Simulation summary

With DFT (PBEsol), we obtain for a neutral Sn vacancy in MgGaSnN3 (Cc, no. 9) (36-atom supercell) (remark: doubtful) a calculated largest energy gap near the Fermi level of 0.348 eV. Calculations on KHg4Bi3 (P4/mmm, no. 123) with DFT (PBEsol) yield a DOS within ~0.4 eV of E_F of 0.391 states/eV per atom. Calculations on AuCuIn2Te4 (I-4, no. 82) with DFT (PBEsol) yield a calculated electronic gap between occupied and empty levels of 0.000 eV. With DFT (PBEsol), we obtain for a (001)-oriented surface of ordered K0.5Li0.5CuBr2 (I222, no. 23) (8.3 Å slab) an EA of 3.05 eV. With rev-vdW-DF2, we obtain for Hf3Ge2 (P4/mbm, no. 127) a DOS within ~0.4 eV of E_F of 0.641 states/eV per atom. Calculations on a neutral Cu interstitial in Rb2CdNiF6 (Fm-3m) (30-atom cell) with r²SCAN+rVV10 (remark: not the ground state) yield a net spin magnetization integrated over the cell of 5 μB and a maximum site-projected spin moment of 1.720 μB. Calculations on Mg2AuAg (Fm-3m, no. 225) with r²SCAN+D3(BJ)-ATM+SOC yield a ΔH_f of -0.44 eV per atom. Calculations on Cu-site Ni in Sr2Pt4CuAl3 (P-4m2, no. 115) (1/4 substitution) with DFT (PBEsol) yield a substitution energy of 0.25 eV. Calculations on neutral interstitial Ni in 6H-perovskite Ba3CaRu2O9 (30-atom supercell) with DFT (r2SCAN) (remark: not the ground state) yield a calculated largest energy gap near the Fermi level of 0.458 eV and a calculated electronic gap between occupied and empty levels of 0.458 eV. With DFT (r2SCAN), we obtain for a (100)-oriented surface of ordered Mg0.5Cd0.5S0.5Se0.5 (Pmn2_1, no. 31) (8.3 Å slab) an EA of 3.63 eV. Calculations on a neutral Al-on-Mn antisite defect (site 2 of 2) in Mn4CuAl5 (P4/mmm, no. 123) (relative to the pure elements, supercell of 40 atoms) with DFT (PBEsol) yield a formation energy of 0.55 eV. With DFT (r2SCAN), we obtain for a neutral Ti-on-Ta antisite defect in Hf2TiTaN (P4/mmm, no. 123) (relative to the pure elements, supercell of 30 atoms) a formation energy of -0.11 eV.